{"compound": "NaAgCdF₄", "space_group": "No. 74", "method": "DFT-HSE06", "theoretical minimum direct energy gap [eV]": 3.62, "theoretical band gap with SOC [eV]": 3.45, "theoretical minimum direct band gap with spin-orbit coupling [eV]": 3.47}
{"compound": "ScMgZrZn", "space_group": "No. 216", "method": "DFT-r2SCAN", "mean Sc Bader volume [Å3]": 13.6, "mean Mg Bader volume [Å3]": 9.5, "mean Zr Bader volume [Å3]": 26.5, "mean Zn Bader volume [Å3]": 30.8}
{"compound": "NiInGaF6", "space_group": "P312", "method": "r²SCAN+U", "dE_g/dP [meV/GPa]": -201, "theoretical band gap volume deformation potential [eV]": 8.15, "theoretical volume deformation potential of the minimum direct band gap [eV]": 8.06, "slope of ln(magnetic moment) vs. ln(volume)": -0.01, "bulk modulus (K) [GPa]": 40.5}
{"compound": "LaIr₂Sn₄", "space_group": "No. 62", "method": "DFT-r2SCAN", "mean La Bader volume [Å3]": 21.4, "mean Ir Bader volume [Å3]": 24.4, "mean Sn Bader volume [Å3]": 20.6}
{"compound": "Mn₃Fe₂Sn(PO₄)₆", "space_group": "No. 1", "method": "r²SCAN+U", "mean net atomic charge of Mn from Bader analysis [e]": 2.04, "mean net atomic charge of Fe from Bader analysis [e]": 1.58, "mean net atomic charge of Sn from Bader analysis [e]": 2.75, "mean net atomic charge of P from Bader analysis [e]": 3.90, "mean net atomic charge of O from Bader analysis [e]": -1.48}
{"compound": "AgPdSnSe₄", "space_group": "No. 74", "method": "DFT-r2SCAN", "interband imaginary permittivity ε″ at 0.5 eV": 13, "interband imaginary permittivity ε″ at 0.75 eV": 17, "interband imaginary permittivity ε″ at 1 eV": 9.9, "interband imaginary permittivity ε″ at 1.25 eV": 11, "interband imaginary permittivity ε″ at 1.5 eV": 12, "interband imaginary permittivity ε″ at 2 eV": 9.5}
{"compound": "C13H13FN2O3", "space_group": "P-1", "method": "r²SCAN+rVV10 shifted to the HSE06 gap", "index of refraction at 589 nm along a principal axis tilted 22° from a": 1.51, "n (λ = 589 nm, E at 52° to b)": 1.81, "n (λ = 589 nm, E at 44° to b)": 2.27}
{"compound": "C₇H₁₃N₃O₅", "space_group": "No. 4", "method": "r²SCAN+rVV10", "N 2p orbital occupancy per atom": 3.0, "N 2p-band center vs. VBM (occupied states) [eV]": -4.56}
{"compound": "C₁₅H₁₅N₅O₄", "space_group": "No. 2", "method": "r²SCAN+rVV10", "hole effective mass along a direction 6° from [110] [m₀]": 4.8, "hole mass 14° off the a-axis [m₀]": 37}
{"compound": "Rb₃KTh₂Te₆", "space_group": "No. 12", "method": "r²SCAN+rVV10", "mean net atomic charge of Rb from Bader analysis [e]": 0.79, "mean net atomic charge of K from Bader analysis [e]": 0.78, "mean net atomic charge of Th from Bader analysis [e]": 2.06, "mean net atomic charge of Te from Bader analysis [e]": -1.21}
{"compound": "LiBa₂Cu₃Sb₄", "space_group": "No. 115", "method": "DFT-r2SCAN", "real dielectric function ε_1(633 nm)": 6.2, "ε_2 at 633 nm": 6.0}
{"compound": "Ti2TaCo3", "space_group": "P4/mmm", "method": "DFT-r2SCAN", "Ti 3d orbital occupancy per atom": 2.9, "occupied Ti 3d band center relative to the Fermi level [eV]": -2.31, "Ta 5d orbital occupancy per atom": 4.2, "occupied Ta 5d band center relative to the Fermi level [eV]": -2.71, "Co 3d orbital occupancy per atom": 7.7, "occupied Co 3d band center relative to the Fermi level [eV]": -2.70}
{"compound": "Ca₅AgAu₂", "space_group": "No. 140", "method": "DFT-r2SCAN", "mean net atomic charge of Ca from Bader analysis [e]": 1.28, "mean net atomic charge of Ag from Bader analysis [e]": -2.39, "mean net atomic charge of Au from Bader analysis [e]": -1.96}
{"compound": "zinc (Zn)", "space_group": "No. 166", "method": "DFT-r2SCAN", "width of the energy range where the principal components of Re ε differ in sign [eV]": 0.00, "average interband ε₂ between 800 and 2500 nm": 7.9}
{"compound": "CuScS₂", "space_group": "No. 12", "method": "DFT-r2SCAN", "principal EFG component V_zz at the Cu site [×10²¹ V/m²]": 1.45, "quadrupole asymmetry parameter for copper": 0.52, "Cu quadrupolar coupling constant C_Q (absolute value) [MHz]": 7.72, "position of the highest-frequency peak in the copper NQR spectrum [MHz]": 4.03, "principal EFG component V_zz at the Sc site [×10²¹ V/m²]": 0.35, "quadrupole asymmetry parameter for scandium": 0.44}
{"compound": "Cs₃RbMg₂Cl₈", "space_group": "No. 164", "method": "r²SCAN+rVV10", "n-type DOS effective mass [m₀]": 0.44, "effective density of states for electrons at room temperature [per cm³]": 7.3e+18, "energy distance from the lowest conduction band to the next [eV]": 1.33, "m_h* (DOS) [m₀]": 23, "N_v at room temperature [per cm³]": 2.8e+21, "E(VB) − E(VB−1) [eV]": 0.00}